{"compound": "Mg4Rh3Ag", "space_group": "R-3m", "method": "r2SCAN", "calculated bandgap [eV]": 0.0}
{"compound": "La4Zn3", "space_group": "R-3m", "method": "r2SCAN", "real relative permittivity (n² − k²) at 633 nm": -4.2, "imaginary relative permittivity (2nk) at 633 nm": 19}
{"compound": "C15H8F2O", "space_group": "Pmn21", "method": "r2SCAN+rVV10", "minimum C–H interatomic distance [Å]": 1.08, "minimum C–O interatomic distance [Å]": 1.22, "minimum C–F interatomic distance [Å]": 1.35, "first-neighbor distance r(C–C) [Å]": 1.37}
{"compound": "MgPtAu2", "space_group": "I-4m2", "method": "r2SCAN", "average volume per atom [Å^3/atom]": 17}
{"compound": "CsLiScBr5", "space_group": "C2/c", "method": "r2SCAN+rVV10", "electron density-of-states effective mass [m₀]": 4.7, "effective density of states at the conduction band edge at room temperature [cm^-3]": 2.5e+20, "energy separation to the next conduction band [eV]": 0.05, "m_h [m₀]": 6.2, "m_h* (DOS) [m₀]": 10, "VB effective density of states at room temperature [cm^-3]": 8.2e+20}
{"compound": "TiIrO4", "space_group": "Pc", "method": "HSE06", "calculated bandgap [eV]": 1.0}
{"compound": "Rb3ScCr2Se6", "space_group": "C2/m", "method": "HSE06", "calculated smallest valence-to-conduction band separation at the same k-point [eV]": 2.08}
{"compound": "Ni5Rh2Ir", "space_group": "I4/mmm", "method": "r2SCAN", "magnetization M [Bohr magnetons per atom]": 0.8}
{"compound": "Sn2TeS", "space_group": "Pmc2_1", "method": "r2SCAN+rVV10", "energy separation between the two highest valence bands [eV]": 0.60}
{"compound": "Au4Sn2GeBi", "space_group": "I4/mmm", "method": "r2SCAN", "average QTAIM charge of Au [e]": -0.66, "average QTAIM charge of Sn [e]": 0.77, "average QTAIM charge of Ge [e]": 0.48, "average QTAIM charge of Bi [e]": 0.63}
{"compound": "Tl3RuBr6", "space_group": "P2_1/c", "method": "r2SCAN+rVV10", "volume magnetization μ_0M [T]": 0.038}
{"compound": "CaPd2Sb2", "space_group": "I4/mmm", "method": "HSE06", "calculated E_g^SOC [eV]": 0.00}
{"compound": "C26H18N6PtS4", "space_group": "P-1", "method": "r2SCAN+rVV10", "Bader volume averaged over Pt sites [Å³]": 22.9, "Bader volume averaged over C sites [Å³]": 10.2, "Bader volume averaged over N sites [Å³]": 18.2, "Bader volume averaged over H sites [Å³]": 6.0, "Bader volume averaged over S sites [Å³]": 27.2}
{"compound": "Cu3Ag", "space_group": "Cmcm", "method": "r2SCAN", "ε″ (interband, 3 eV)": 6.1, "ε″ (interband, 5 eV)": 5.1}
{"compound": "Ti2WGa", "space_group": "P4/mmm", "method": "r2SCAN", "ρλ figure of merit along the worst transport axis [×10⁻¹⁶ Ω m²]": 17.6}
{"compound": "C10H4Cl2N4S4", "space_group": "P21/c", "method": "r2SCAN+rVV10", "Bader volume averaged over C sites [Å³]": 8.9, "Bader volume averaged over H sites [Å³]": 6.3, "Bader volume averaged over N sites [Å³]": 15.1, "Bader volume averaged over S sites [Å³]": 23.6, "Bader volume averaged over Cl sites [Å³]": 28.6}
{"compound": "Ba2CaBi2", "space_group": "Cmc2_1", "method": "r2SCAN+rVV10", "Bader volume averaged over Ba sites [Å³]": 33.5, "Bader volume averaged over Ca sites [Å³]": 17.1, "Bader volume averaged over Bi sites [Å³]": 66.3}
{"compound": "Y4PTe2Se", "space_group": "P2/m", "method": "r2SCAN+rVV10", "interband ε_2 averaged over 800–2500 nm": 15}
{"compound": "Ba4RhO2", "space_group": "Cmcm", "method": "r2SCAN+rVV10", "real relative permittivity (n² − k²) at 633 nm": 4.2, "imaginary relative permittivity (2nk) at 633 nm": 16}
{"compound": "GdOF", "space_group": "P4/nmm", "method": "r2SCAN shifted to the HSE06 gap", "real part of the refractive index at 589 nm with the electric field perpendicular to c": 1.83, "c-axis refractive index at 589 nm": 1.77, "measured": "GdOF (phase not stated): refractive index = 1.8 (at 589 nm)"}
{"compound": "Ca2Ti3O8", "space_group": "P63mc", "method": "r2SCAN shifted to the HSE06 gap", "long-wavelength limit of the optical refractive index n_∞": 2.07, "high-frequency dielectric constant": 4.27, "refractive index n (λ = 589 nm)": 2.13, "Δn (long-wavelength limit)": 0.196, "birefringence value (Δn) at λ = 589 nm": 0.222, "Abbe number": 23}
{"compound": "Ca6SnO8", "space_group": "Fm-3m", "method": "r2SCAN", "Pugh's ratio B/G": 1.53, "longitudinal sound velocity [km/s]": 7.35, "transverse acoustic velocity [km/s]": 4.34, "Debye sound velocity v_D [km/s]": 4.81, "Debye temperature (Θ_D) [K]": 589, "κ_L,min [W/(m·K)]": 1.5}
{"compound": "Mg3IrSn3", "space_group": "P6_3/mmc", "method": "r2SCAN", "average volume per atom [Å^3/atom]": 21}
{"compound": "BaTmAuTe3", "space_group": "Cmcm", "method": "r2SCAN+rVV10", "conduction-band effective mass [m₀]": 0.65}
{"compound": "IrInGa", "space_group": "Pnma", "method": "r2SCAN", "number of 5d electrons per iridium atom in filled states": 8.1, "occupied Ir 5d band centre relative to E_F [eV]": -2.77, "number of 5s electrons per indium atom in filled states": 1.0, "occupied In 5s band centre relative to E_F [eV]": -5.93, "number of 5p electrons per indium atom in filled states": 1.9, "occupied In 5p band centre relative to E_F [eV]": -4.05}
{"compound": "ScI2", "space_group": "P6_3mc", "method": "r2SCAN+rVV10", "σ_abs/V for a small spherical nanoparticle in water at λ = 400–700 nm [μm²/μm³]": 1.7, "σ_abs/V for a small spherical nanoparticle in water at λ = 700–1350 nm [μm²/μm³]": 22}
{"compound": "Sc2ZrSn", "space_group": "P4/mmm", "method": "r2SCAN", "remark": "metallic, and in good metals electrons carry most of the heat", "Pugh's ratio B/G": 1.86, "longitudinal sound velocity [km/s]": 4.94, "transverse acoustic velocity [km/s]": 2.77, "Debye sound velocity v_D [km/s]": 3.08, "Debye temperature (Θ_D) [K]": 324, "κ_L,min [W/(m·K)]": 0.73}
{"compound": "Na2LiIrO4", "space_group": "P2/m", "method": "r2SCAN", "conduction-band effective mass [m₀]": 8.90}
{"compound": "MgHfSb", "space_group": "P4/nmm", "method": "r2SCAN", "ε″ (interband, 3 eV)": 21, "ε″ (interband, 5 eV)": 12}
{"compound": "Hf2TaSe6", "space_group": "C2/m", "method": "r2SCAN+rVV10", "average QTAIM charge of Hf [e]": 2.03, "average QTAIM charge of Ta [e]": 1.82, "average QTAIM charge of Se [e]": -0.98}
{"compound": "SrAg2O2", "space_group": "I4_1/amd", "method": "r2SCAN", "Pugh's ratio B/G": 3.54, "longitudinal sound velocity [km/s]": 3.94, "transverse acoustic velocity [km/s]": 1.79, "Debye sound velocity v_D [km/s]": 2.01, "Debye temperature (Θ_D) [K]": 235, "κ_L,min [W/(m·K)]": 0.64}
{"compound": "V4Mo2Ru3", "space_group": "P-3m1", "method": "r2SCAN", "average volume per atom [Å^3/atom]": 14}